Simulation summary

SnGe (space group P63/mmc) by GGA-PBEsol (remark: doubtful: it relaxed to a cell whose proportions differ from the given one's by over 8%) → density of states within about 0.2 eV of the Fermi energy 0.526 states/eV per atom, Fermi-surface average of v_F 10.54 10⁵ m/s, G_VRH 19.68 GPa, E_Hill 53.45 GPa, energy per atom referenced to the P3m1 structure 69.39 meV per atom, Hill-averaged Poisson ratio 0.358
tetragonal ordered HfSn0.25Ge0.25Si0.5O4 (space group P-4m2, #115), +1.6% uniaxial strain along [001], other dimensions held by GGA-PBE → calculated E_g (direct) 3.588 eV
monoclinic In2Ga3AlAs6 (space group Cm, #8), +1% uniaxial strain along [100] by GGA-PBEsol → strain-induced change in total energy 0.780 meV per atom, tension-positive uniaxial stress 1.071 GPa
perovskite TlMnF3, +0.75% uniaxial strain along [001] by GGA-PBE → net magnetization 0.00 Bohr magnetons per atom
CaRuO2Se (space group P4/mmm), at 10 GPa by r²SCAN → density of states within about 0.2 eV of the Fermi energy 0.585 states/eV per atom
trigonal ordered Ge0.75Sn0.25 (space group P-3m1, #164), -0.8% biaxial strain in the (0001) plane by GGA-PBE → lowest zone-center optical phonon frequency (negative if imaginary) 36.78 cm^-1
L11 NiCu by r²SCAN+rVV10 → Fermi-surface average of v_F 3.979 10⁵ m/s
GeSi7C8 (space group P3m1), +1.5% uniaxial strain along [0001] by GGA-PBE → V/N 10.8 A^3/atom
TaRhS4, 2D slab by HSEsol → calculated band-gap energy 0.99 eV
monoclinic YNbO4 (space group P2_1/c, #14), -2.4% uniaxial strain along [001] by GGA-PBE → cell parameter a 5.836 Å, lattice parameter b 5.077 Å, cell length c 5.687 Å, D_calc 5.143 g/cm3, mean NN distance 2.018 Å, shortest Nb–X distance (X in the first shell) 1.949 Å; vs measured: unstrained YNbO4 (C2/c): density = 5.52 g/cm³
hexagonal CuC6 (space group P6/mmm, #191), on the lattice of AuC6 by GFN1-xTB (tight binding) (remark: doubtful: it relaxed to a cell whose proportions differ from the given one's by over 8%) → calculated band-gap energy 0.00 eV
trigonal Li3LaBi2 (space group P-3m1, #164), -2% biaxial strain in the (0001) plane by r²SCAN+D3(BJ)-ATM (remark: without LO-TO splitting) → maximum zone-center phonon frequency (no LO-TO splitting) 381 cm^-1
WSSe, 2D slab, +2% biaxial strain in its plane by PBE+SOC (remark: doubtful) → CBM depth below vacuum 3.73 eV
tetragonal Rh3PtNi2Al6 (space group P4mm, #99), -1.5% biaxial strain in the (001) plane by r²SCAN → cell parameter a 2.909 Å, cell length c 18.25 Å, D_calc 8.422 g/cm3, mean NN distance 2.537 Å, shortest Pt–X distance (X in the first shell) 2.660 Å, longest Pt bond length in the first coordination shell 3.226 Å
trigonal W2MoS9 (space group P-3m1, #164) by r²SCAN → density of states within about 0.4 eV of the Fermi energy 0.605 states/eV per atom
β-Ag2Te, +0.8% biaxial strain in the (010) plane by GGA-PBEsol → calculated band-gap energy 0.00 eV; vs measured: unstrained Ag2Te (P21/c): band gap = 0.06 eV
tetragonal Ba2ZrNbO6 (space group P4/mmm, #123) by GGA-PBEsol → V/N 14.1 A^3/atom
trigonal CoNiIn (space group P3m1, #156), +1% biaxial strain in the (0001) plane by GGA-PBEsol → V/N 13.5 A^3/atom
monoclinic CuGaSSe (space group Cc, #9) by r²SCAN → calculated E_g (direct) 0.835 eV; vs measured: CuGaSSe (I-42d): optical gap = 1.92 eV (absorption)
orthorhombic NbV3O8 (space group Cmmm, #65), +6.75% shear strain between [001] and [100] by SCAN → calculated band-gap energy 0.00 eV
CoNiSb6 (space group C2/m) by r²SCAN → density of states within about 0.4 eV of the Fermi energy 0.390 states/eV per atom
rhombohedral LuAlO3 (space group R3c, #161) by SevenNet-0 (machine-learned potential) → V/N 10.3 A^3/atom
trigonal ordered Cd0.125Zn0.875S0.75Te0.25 (space group P3m1, #156) by Stillinger-Weber (force field) → G_VRH 37.25 GPa, E_Hill 99.42 GPa, elastic stiffness c11 177.3 GPa, elastic stiffness c12 86.52 GPa, elastic stiffness c13 64.50 GPa, elastic stiffness c33 131.8 GPa
orthorhombic SrTiPt2Ga2 (space group Imm2, #44), at 2 GPa by r²SCAN → calculated band-gap energy 0.00 eV
SnBi2Te4, 2D slab by HSE03 → IP 5.41 eV
orthorhombic VSnS4 (space group Cmmm, #65) by GGA-PBE → net magnetization 0.18 Bohr magnetons per atom
monoclinic ordered Sn0.5Si1.5GeC (space group Pm, #6), +3.6% shear strain between [001] and [010] by r²SCAN → mean NN distance 2.083 Å, shortest Ge–X distance (X in the first shell) 2.374 Å
monoclinic PNiSe3 (space group C2/m, #12), at 4.5 GPa by LDA → V/N 17.8 A^3/atom
AlTaO4 (space group Pbcn), -1.6% biaxial strain in the (010) plane by MACE-MPA-0 (machine-learned potential) → strain-induced change in total energy 6.773 meV per atom, ⟨σ_∥⟩ (tension positive) -6.687 GPa
triclinic PbGeSi2N4O2 (space group P1, #1) by MACE-MPA-0 (machine-learned potential) → G_VRH 43.71 GPa, E_Hill 110.9 GPa, Hill-averaged Poisson ratio 0.269, longitudinal sound velocity v_l (polycrystalline) 5.329 km/s, aggregate shear-wave velocity V_S 2.997 km/s, θ_D from elastic constants 407.4 K
HfTiSi2O8 (space group I-4m2) by GGA-PBEsol → hole eff. mass (directional harmonic avg.) 2.188 m₀
rhombohedral Zr3Sn3N8 (space group R3, #146) by MACE-MPA-0 (machine-learned potential) → lowest zone-center optical phonon frequency (negative if imaginary) 64.59 cm^-1